Calculated properties

r2SCAN+rVV10 gives the band of the bend of OH bonded to three Al (the lower in wavenumber of 2 such; one mode per cell) at the reacting site after the step O-SiMe3* + AlMe3 → O-AlMe2* + SiMe4 (earlier: SiMe3(NMe2) binds at O-H and loses NMe2 as HNMe2) on hydroxyl-terminated α-Al$_2$O$_3$(0001) (15.3 μ-OH/nm²) (1.4 nm² surface cell) (remark: not checked against measurements; the product may have lower forms; less sure, as it couples to atoms that were held) an infrared intensity per cell for polarization perpendicular to the surface of 35 km/mol. HISS gives an O vacancy with added 2 F near the interface of nitrided SiO2 on the polar faces of 4H-SiC (0.9 Å past interface 1 into nitrided amorphous SiO$_2$ on the 4H-SiC(0001) Si face) (remark: one site in one model; shallow levels aren't counted) a stable net charge throughout the forbidden gap of the 4H polytype of SiC of 0.00 e.